Q: What does PBEsol+DMFT give for the (001) surface of MnAu2Sn6 [Immm] (7.1 Å film)?
A: The calculated band-gap energy is 0.00 eV.

Task: estimate the r²SCAN result for a (100)-oriented film of SrPd2Sb2 (ca. 14 Å thick).
Answer: calculated band-gap energy 0.00 eV

Q: What does HISS give for the (001) surface of MgY2F8 [No. 12] (d_slab = 12.9 Å)?
A: The calculated band-gap energy is 9.44 eV.

Q: What does HSE give for the (110) surface of barium vanadium trisulfide [No. 20] (d_slab = 5.7 Å)?
A: The calculated band-gap energy is 2.08 eV.

Task: estimate the rMS-RPBEl result for Cs2GeF2Br4 [I4/mmm].
Answer: calculated band-gap energy 2.72 eV

Task: estimate the TASK result for Ga3Al2AsP3Sb [No. 5].
Answer: calculated band-gap energy 1.61 eV

Q: What does DFT-LDA give for LaLuCr2CSi2 [Cmcm]?
A: The calculated band-gap energy is 0.00 eV.

Q: What does GGA-PBEsol give for the (110) surface of CoGaGe [No. 216] (d_slab = 5.9 Å)?
A: The calculated band-gap energy is 0.00 eV.

Q: What does GGA-PBEsol give for ZrRuFeSn [No. 216]?
A: The calculated band-gap energy is 0.00 eV.

Q: What does PBEsol+DMFT give for the (010) surface of PtNi2Ag3O6 [No. 12] (d_slab = 9.0 Å)?
A: The calculated band-gap energy is 0.00 eV.

Task: estimate the HSE12s result for CaIrP [P213].
Answer: calculated band-gap energy 0.00 eV

Task: estimate the rev-vdW-DF2 result for Ge4Ga4Bi4SeS3 [No. 156].
Answer: calculated band-gap energy 0.00 eV

Task: estimate the GGA-PBEsol result for the (311) surface of L12 NbRh3 (d_slab = 4.6 Å).
Answer: calculated band-gap energy 0.00 eV

Q: What does r²SCAN+SOC give for the (010) surface of Y6CSe5 [C2/m] (17.8 Å film)?
A: The calculated band-gap energy is 0.00 eV.

Task: estimate the HSE result for the (100) surface of Pd8CuIn2 [No. 12] (d_slab = 6.7 Å).
Answer: calculated band-gap energy 0.00 eV

Task: estimate the HSE result for the (111) surface of Rb2PdF6 [Fm-3m] (9.9 Å film).
Answer: calculated band-gap energy 4.82 eV